We ran PBEsol on r²SCAN geometries on Rh on Ti's site in TiSi2 (Fddd) (rich limits set by the pure elements or spontaneous vacancies, ignoring other compounds) (remark: not checked against measurements) and found that its Rh impurity formation energy in the Ti-rich limit, referenced to bulk Rh is 0.58 eV and its Rh impurity formation energy in the Si-rich limit, referenced to bulk Rh is -1.43 eV.
When an In atom (bonded to 6 O; 3.99 Å from the defect) at interstitial H (charge -1; as H on metal; nearest metals In at 1.9 Å, In at 1.9 Å, In at 3.1 Å, Zn at 3.1 Å and Zn at 3.2 Å) in amorphous In-Zn-O with In:Zn = 1:2 is calculated with HSE06 on r²SCAN geometries (remark: such values missed their lab check, which had only other elements; a learned potential made the glass; usually not the lowest form at this charge), the ¹¹⁵In NMR quadrupolar coupling parameter C_Q is 344 MHz.
We ran HSE06 on three-coordinated Si defect (2 × Si, 1 × O neighbors) near the interface of Si(001) with HfO₂ (0.4 Å into the Si from interface 1, the upper (001) face of Si against HfO2, total charge +1, reaction: Si-H + H on an anion → bare Si + H2) (remark: one path at one site in one model; the end was held apart, and is no minimum; this method missed its lab check) and found that its EFS − EIS is 2.34 eV.
When the aqueous cleavage of the Si-N bond of Si(SiH3)(NH2)2-NHSiH3 (a cluster model of silicon-rich nitride) by acid hydrolysis with H3O⁺ (plus 3 explicit H2O, etchant conc. 1 M, proceeding associatively on a path other than the lowest found) is calculated with ωB97M-V/C-PCM//B3LYP-D4 (remark: this method missed its lab check; ωB97M-V's Si-N barriers are far below those from measured etch rates), the Gibbs free energy barrier at 25 °C (largest rise from the reactants or any preceding minimum) is 90.2 kJ/mol.
We ran ωB97M-V/C-PCM//B3LYP-D4 on the aqueous cleavage of the Si-N bond of SiF3-N(SiH3)2 (a cluster model of silicon nitride) by NH2OH (by its O) (associative pathway, 3 additional explicit waters, etchant concentration 1 mol/L) (remark: this method missed its lab check; the change with temperature is unreliable; ωB97M-V's Si-N barriers are far below those from measured etch rates) and found that its common logarithm of the transition-state theory (TST) rate per bond per second in 1 molar etchant at 80 °C is 4.2.
We ran rev-vdW-DF2 on the reaction CH2CC* + O* → CHCC* + OH* on Mo(111) and found that its C-H bond length in the transition state (breaking bond) is 1.47 Å, its H–O distance in the transition state, forming bond is 1.20 Å, its magnitude of the imaginary vibrational wavenumber at the saddle point, slab kept rigid is 1341 cm^-1, its net Bader charge on the adsorbate in the activated complex is -2.45 e and its ZPE difference between transition state and initial state is -0.14 eV.
We ran HSE06 ΔSCF on r²SCAN geometries on Hᵢ in CuAu-I ordered GaInAs₂ (No. 115) (In and Ga in alternate (001) planes (the real alloy is mostly random), charge +1, atom: As with 1 H at 1.54 Å, 1 Ga at 2.48 Å and 2 In at 2.64 Å, 1.5 Å from the defect) (remark: such values missed their lab check; one k-point can split like atoms by about 0.3 eV) and found that its As 3d core-electron binding energy shift (ΔCEBE) relative to the pristine lattice is 0.83 eV.
We ran B2GP-PLYP-D3(BJ)//ωB97X-D3(BJ) on the reaction CH₂NH₂(g) → NH₂(g) + CH₂(g) (parent molecule: aminomethyl radical) (remark: not checked against measurements) and found that its dissociation energy at 0 K is 4.30 eV.
When Ag_Ti in titanium nitride (TiN) (No. 225) is calculated with optB86b-vdW on r²SCAN geometries (remark: not checked against measurements), the E_sol(Ag), μ_Ag = E_bulk(Ag), μ_Ti = E_bulk(Ti) is 6.79 eV.
We ran LDA on rutile TiO2 with 1 Mg for Ti and 2 interstitial H in 16 formula units (lowest arrangement found, stress-free, space group P-1, the ideal rutile cell's axes a ≤ b) (remark: the same calculation in r2SCAN+rVV10 missed its lab check; the rutile cell can't hold a distortion that may lower it; functionals disagree on whether it's polar; undoped rutile TiO2 comes out much too soft) and found that its a-axis soft-mode frequency is 149 cm^-1, its frequency of the soft mode polarized along b is 77 cm^-1, its soft-mode wavenumber along c is 73 cm^-1, its soft-mode fraction of the ionic dielectric constant along a is 0.17, its relative contribution of the soft mode to the lattice dielectric constant along b is 0.11 and its fractional soft-mode contribution to ε_ion along c is 0.21.
We ran harmonic transition-state theory on optB88-vdW//rev-vdW-DF2 on SiI₃N(CH₃)₂* dissociation to N(CH₃)₂* + SiI₃* on Mo₃Si(110)-Si (remark: the same calculation in rev-vdW-DF2 missed its lab check on barriers) and found that its log10 of the site-normalized backward rate constant in s⁻¹ at unit coverages, 300 °C is 0.0 and its reactive sticking coefficient at 300 °C (log10) is 0.0.
We ran r²SCAN with HSE06 band edges on N on F's site in CaF2 (Fm-3m) (remark: the host's gap may be too narrow) and found that its ε(-/2-) − Ev is 7.23 eV and its Ec − ε(-/2-) is 2.22 eV.
We ran transition-state theory with Eckart tunneling on ωB97M-V//ωB97X-D3(BJ) on the gas-phase reaction Hf(CH3)2Cp2 + SiH3NHSiH3 → Hf(N(SiH3)2)(CH3)Cp2 + CH4 (second reactant: a molecular model of an imide bridge; surface modeled: silicon nitride) (remark: not checked against measurements) and found that its common logarithm of the limiting high-pressure reaction probability per collision at 100 °C is -16.3, its common logarithm of the limiting high-pressure reaction probability per collision at 200 °C is -14.7, its common logarithm of the limiting high-pressure reaction probability per collision at 300 °C is -13.5 and its common logarithm of the limiting high-pressure reaction probability per collision at 400 °C is -12.7.
When an O atom (in F4HMoO; bonded to H and Mo; accepting 2 H bonds from O) of the adsorbed product of the step O-MoF5* + H2O → O-MoF4(OH)* + HF (earlier: MoF6 binds at O-H and loses F as HF) on hydroxyl-terminated α-Al₂O₃(0001) at a bridging OH coverage of 15.3 nm⁻² (adsorbate coverage of 0.73 per nm²) is calculated with PBEsol ΔSCF on r²SCAN+rVV10 geometries (remark: not checked against measurements; the product may have lower forms; less sure, as electrons probably drifted into a level that the hole pulls down), the oxygen 1s core-electron binding energy shift (ΔCEBE) from O bonded to 2 H in gaseous H₂O is -3.03 eV.
We ran r²SCAN+rVV10 on the reaction BH3(g) → BH2* + H* (dissociative adsorption; BH2 goes to the C atom and H to the Si atom) at an atom of a step's edge and a top atom bonded to it (bare C and bare Si) on 4H-polytype SiC, (0001) surface with bilayer steps, remaining dangling bonds terminated by H (surface supercell of 2.62 nm²) (remark: not checked against measurements) and found that its reaction energy from separated reactants to product is -3.23 eV.
We ran B2GP-PLYP-D3(BJ)//ωB97X-D3(BJ) on the gas-phase dissociative electron attachment e⁻ + allyl → CH2CHCH + H⁻ (parent molecule: allyl radical) (remark: not checked against measurements) and found that its thermochemical threshold at 0 K is 4.10 eV.
We ran ωB97M-V/SMD//B3LYP-D4 on the second transition state in the aqueous cleavage of the Si-Si bond of Si(OH)3-SiH3 (a cluster model of silicon) by F⁻ with NH4⁺ (3 further explicit waters, etchant at 1 mol/L, its parts already together, associative path; at this point: Si-Si breaks) and found that its Wiberg bond order (WBO) of the silicon–silicon bond to the leaving group is 0.27, its central Si atomic charge (IAO) is 1.89 e and its intrinsic atomic orbital (IAO) charge of the departing silicon is -0.24 e.
When L10 PtZn (P4/mmm) ((111) top surface, current in that plane and perpendicular to [1-10], single crystal with fully diffuse surfaces) is calculated with r²SCAN + a Boltzmann size-effect model (remark: not checked against measurements; its bulk resistivity comes from a calculation that missed its lab check), the 295 K resistivity of a square nanowire, 5 nm × 5 nm cross-section is 15.0 μΩ-cm, the 295 K resistivity of a square nanowire, 10 nm × 10 nm cross-section is 9.37 μΩ-cm and the 295 K resistivity of a square nanowire, 20 nm × 20 nm cross-section is 6.29 μΩ-cm.
When CH₂* dissociation to CH* and H* on the Mo/N termination of β-Mo₂N(001) is calculated with harmonic transition-state theory on r²SCAN+rVV10//rev-vdW-DF2 (remark: the same calculation in rev-vdW-DF2 missed its lab check on barriers), the log10(k1/s⁻¹), forward step, T = 200 °C is 12.5, the log10(k1/s⁻¹), forward step, T = 300 °C is 12.6, the log10(k1/s⁻¹), forward step, T = 400 °C is 12.6 and the log10 of the site-normalized backward rate constant in s⁻¹ at unit coverages, 300 °C is 6.9.
When the reaction CH3* + H* → CH4(g) (recombinative desorption) at two bonded surface atoms (Ga-CH3 and P-H) on otherwise unpassivated In₀.₅Ga₀.₅P(110) surface (surface supercell of 1.36 nm²) is calculated with RPBE//r²SCAN+rVV10 (remark: r2SCAN+rVV10 missed its lab check on barriers; a higher saddle may lie on the way; one random arrangement of the alloy), the energy barrier is 1.70 eV and the Ea,rev (from adsorbed products) is 1.96 eV.
When the reactant-complex minimum on the gas-phase potential energy surface for SiCl₃(CH₂CH₂CH₃) + Si(OSiH₃)₃ → SiCl₂(CH₂CH₂CH₃) + SiCl(OSiH₃)₃ (doublet; second reactant: a molecular model of an E′ centre, which is a threefold Si with an unpaired electron; surface modeled: silica) is calculated with ωB97X-D3(BJ), the d(Si–Cl) for the bond broken by the reaction is 2.04 Å, the MBO of the Si–Cl bond that breaks in the reaction is 1.15, the r(Si–Cl) for the bond made in the reaction is 3.79 Å and the MBO(Si–Cl) for the bond formed during the reaction is 0.00.
When a short-circuited SrIrO₃/BaTiO₃/SrIrO₃ (001) capacitor with a tetragonal P4mm film and SrO-terminated electrodes (17 cation planes thick, ending in TiO2, cubic perovskite SrIrO3 strained to fit the film, abrupt single-domain model, at the interface that the polarization points toward) is calculated with r²SCAN+rVV10 (remark: not checked against measurements), the N_contacts/A for Ti(film)–Sr(electrode) is 25.4 per nm², the closest Ti(film)···Sr(electrode) contact is 3.39 Å, the ⟨d⟩ of Ti(film)–Sr(electrode) contacts is 3.39 Å, the N_contacts/A for Ba(film)–Sr(electrode) is 6.4 per nm², the closest Ba(film)···Sr(electrode) contact is 3.96 Å and the ⟨d⟩ of Ba(film)–Sr(electrode) contacts is 3.96 Å.
We ran HSE06 on r²SCAN geometries on an H on metal at an O vacancy holding one H (charge +1) in low-density amorphous InGaZnO₄ (5.53 g/cm³) (remark: such values missed their lab check, which had only other elements; a learned potential made the glass; some sites aren't minima in HSE06; some sites include a lasting rearrangement of the glass) and found that its ²H nuclear quadrupole coupling constant C_Q (mean absolute value, 24 sites) is 0.063 MHz, its minimum magnitude of the ²H quadrupolar coupling constant C_Q over 24 sites is 0.032 MHz, its max abs(C_Q) for ²H over 24 sites is 0.083 MHz, its 1σ width of the distribution of ²H quadrupolar coupling (C_Q) magnitudes over 24 sites is 0.014 MHz, its size of the quadrupole coupling C_Q of ²H (mean over the 7 sites where it's bonded to 1 Ga and 1 Zn) is 0.069 MHz and its size of the quadrupole coupling C_Q of ²H (mean over the 5 sites where it's bonded to 2 In) is 0.054 MHz.
We ran LDA on r²SCAN+rVV10 geometries on a free-standing (-111) film of 6 cation layers cut from monoclinic (P21/c) ZrO2 (bare, doped with 1 La for Zr and 1 interstitial H per 44 Å² cell, dopants in the second cation layer) (remark: the same calculation in r2SCAN+rVV10 missed its lab check) and found that its dopant segregation energy (mid-film reference, negative when segregation is favored) is -0.071 eV per La.